Computed values

Calculations on YSi2 (P6/mmm) (+3.38% shear strain between [1-100] and [11-20]) with rSCAN yield a density of states N(E) averaged over approximately EF ± 0.2 eV of 0.538 states/eV per atom and a Fermi velocity averaged over the Fermi surface of 7.285 10⁵ m/s.

Calculations on orthorhombic Mn4Pt2CuAg (C222) with HSE06 yield a density of states N(E) averaged over approximately EF ± 0.2 eV of 0.292 states/eV per atom, a spin polarisation in the vicinity of the Fermi level of 2.00 % and a largest on-site spin moment of 4.291 μ_B.

With PBEsol, we obtain for TiNiPtCu (Pmmm) (at 6 GPa) a density of states N(E) averaged over approximately EF ± 0.2 eV of 1.088 states/eV per atom and a Fermi velocity averaged over the Fermi surface of 2.075 10⁵ m/s.

Calculations on Cs2BiF6 (Fm-3m) with LDA (remark: doubtful: the average over energy may be far from the value at the Fermi level itself, and can even change the other way) yield a density of states N(E) averaged over approximately EF ± 0.2 eV of 0.536 states/eV per atom.

Calculations on Cd2SnZnO4 (P2/m) (at 16 GPa) with HSE06 yield a density of states N(E) averaged over approximately EF ± 0.2 eV of 0.017 states/eV per atom.

With MS-B86bl, we obtain for tetragonal Ba2IrO4 (I4/mmm) (+1% equibiaxial strain in (001)) a density of states N(E) averaged over approximately EF ± 0.2 eV of 0.569 states/eV per atom, a strain-induced change in total energy of 2.452 meV per atom and a mean biaxial stress (tension positive) of 2.481 GPa.

Calculations on monoclinic FeCo3B4 (Pm) with PBEsol+SOC yield a density of states N(E) averaged over approximately EF ± 0.2 eV of 0.556 states/eV per atom, a largest on-site spin moment of 0.839 μ_B and a maximum on-site orbital magnetic moment (absolute value) of 0.006 μ_B.

Calculations on cubic BaVSe3 (Pm-3m) with r2SCAN yield a density of states N(E) averaged over approximately EF ± 0.2 eV of 1.056 states/eV per atom, a spin polarisation in the vicinity of the Fermi level of 78.81 % and a largest on-site spin moment of 1.591 μ_B.

Calculations on tetragonal VWMoMn (P42/mmc) with PBEsol yield a density of states N(E) averaged over approximately EF ± 0.2 eV of 0.482 states/eV per atom.

With HSE06, we obtain for tetragonal Fe3GeO4 (I-42m) (under 6 GPa pressure) (remark: not the ground state) a density of states N(E) averaged over approximately EF ± 0.2 eV of 0.143 states/eV per atom, a spin polarisation in the vicinity of the Fermi level of -100 % and a largest on-site spin moment of 3.747 μ_B.

Calculations on orthorhombic LaNi4Pb (Cmmm) (at the lattice parameters of LaNi4Ge) with r2SCAN yield a density of states N(E) averaged over approximately EF ± 0.2 eV of 0.561 states/eV per atom.

With PBEsol, we obtain for monoclinic Sn2Pb7Si (Cm) (under 2 GPa pressure) a density of states N(E) averaged over approximately EF ± 0.2 eV of 0.193 states/eV per atom.

With r2SCAN, we obtain for Ir2GaB2 (I4/mmm) a density of states N(E) averaged over approximately EF ± 0.2 eV of 0.409 states/eV per atom.

With r2SCAN, we obtain for tetragonal Mg2Sc2Ti (I4/mmm) (+1.5% shear deformation between [001] and [110]) a density of states N(E) averaged over approximately EF ± 0.2 eV of 0.712 states/eV per atom, a strain-induced change in total energy of 1.027 meV per atom and a shear stress of 0.986 GPa.

With LDA, we obtain for monoclinic silicon monoselenide (Cm) (at the lattice parameters of SiTe) a density of states N(E) averaged over approximately EF ± 0.2 eV of 0.073 states/eV per atom.

With HSE06, we obtain for Li4IrAuIn2 (P-6m2) (on the lattice of Mg4IrAuIn2) (remark: doubtful) a density of states N(E) averaged over approximately EF ± 0.2 eV of 0.419 states/eV per atom.

With r2SCAN, we obtain for Nb5MnPt4 (P4/mmm) (remark: doubtful) a density of states N(E) averaged over approximately EF ± 0.2 eV of 0.804 states/eV per atom.

With optPBE-vdW, we obtain for rhombohedral PbZnSTe (R3m) (under 0.5 GPa pressure) a density of states N(E) averaged over approximately EF ± 0.2 eV of 0.109 states/eV per atom.

With r2SCAN, we obtain for tetragonal BaFe2SnO6 (P4/mmm) (remark: doubtful) a density of states N(E) averaged over approximately EF ± 0.2 eV of 0.344 states/eV per atom.

With LDA, we obtain for cubic AuCu (Pm-3m) a density of states N(E) averaged over approximately EF ± 0.2 eV of 0.284 states/eV per atom, a Fermi velocity averaged over the Fermi surface of 11.44 10⁵ m/s, an isotropic shear modulus μ (Hill approximation) of 30.64 GPa, a Hill Young's modulus EH of 87.04 GPa, an elastic stiffness constant C11 of 185.0 GPa and an elastic stiffness constant C12 of 181.4 GPa. As measured, AuCu (fcc, Fm-3m) has a Young's modulus of 102.97 GPa (polycrystal).

Calculations on tetragonal Fe2PtCo2NiGa2 (P-4m2) with AM05+SOC yield a density of states N(E) averaged over approximately EF ± 0.2 eV of 0.673 states/eV per atom, a largest on-site spin moment of 2.704 μ_B and a maximum on-site orbital magnetic moment (absolute value) of 0.068 μ_B.

With r2SCAN, we obtain for orthorhombic TaNiGa (Cmcm) (-3% biaxial strain parallel to (010), zero out-of-plane strain) a density of states N(E) averaged over approximately EF ± 0.2 eV of 0.387 states/eV per atom and a mean biaxial stress (tension positive) of -14.30 GPa.

Calculations on cubic SrNbO3 (+0.8% equibiaxial strain in (111)) with PBEsol yield a density of states N(E) averaged over approximately EF ± 0.2 eV of 0.237 states/eV per atom, a strain-induced change in total energy of 1.215 meV per atom and a mean biaxial stress (tension positive) of 2.037 GPa.

Calculations on tetragonal Mg4Sc5Ni (P4/mmm) with r²SCAN+rVV10 yield a density of states N(E) averaged over approximately EF ± 0.2 eV of 0.836 states/eV per atom.

Calculations on rhombohedral Mg2Pt3Si (R-3m) (at the lattice parameters of Mg2Ni3Si) with MS-PBEl yield a density of states N(E) averaged over approximately EF ± 0.2 eV of 0.260 states/eV per atom.

With r2SCAN, we obtain for orthorhombic Pd4AuCuSn2 (Pmmm) (-4.5% equibiaxial strain in (001)) a density of states N(E) averaged over approximately EF ± 0.2 eV of 0.463 states/eV per atom, a strain-induced change in total energy of 40.86 meV per atom and a mean biaxial stress (tension positive) of -9.858 GPa.

Calculations on a 2D sheet of tantalum disulfide (uniaxial ΔL/L0 = +2.4% along the in-plane direction orthogonal to a shortest lattice vector) with rSCAN yield a density of states N(E) averaged over approximately EF ± 0.2 eV of 0.792 states/eV per atom.

With vdW-DF, we obtain for tetragonal ordered Tl2Se2.5Te0.5 (I4/m) (under 1 GPa pressure) a density of states N(E) averaged over approximately EF ± 0.2 eV of 0.533 states/eV per atom.

With PBEsol, we obtain for A15 Nb3Ge (Pm-3n) (-0.5% biaxial strain in the (111) plane) (remark: doubtful: the cells may differ in a second way, such as a distortion that only some of them made, so their differences needn't come from the stated change) a density of states N(E) averaged over approximately EF ± 0.2 eV of 1.327 states/eV per atom, a strain-induced change in total energy of -0.070 meV per atom and a mean biaxial stress (tension positive) of -0.893 GPa.

With PBEsol, we obtain for orthorhombic W2NiPt (Pmmm) a density of states N(E) averaged over approximately EF ± 0.2 eV of 0.717 states/eV per atom, a Fermi velocity averaged over the Fermi surface of 3.771 10⁵ m/s, an isotropic shear modulus μ (Hill approximation) of 110.3 GPa, a Hill Young's modulus EH of 295.2 GPa, a Poisson's ratio νH in the Hill approximation of 0.338 and an aggregate compressional wave velocity VP of 4.968 km/s.

Calculations on monoclinic TiAu2Ag6 (C2/m) with r2SCAN yield a density of states N(E) averaged over approximately EF ± 0.2 eV of 0.451 states/eV per atom.

Calculations on monoclinic WInOCl4 (C2/m) with rev-vdW-DF2 (remark: doubtful: the average over energy may be far from the value at the Fermi level itself, and can even change the other way) yield a density of states N(E) averaged over approximately EF ± 0.2 eV of 0.794 states/eV per atom.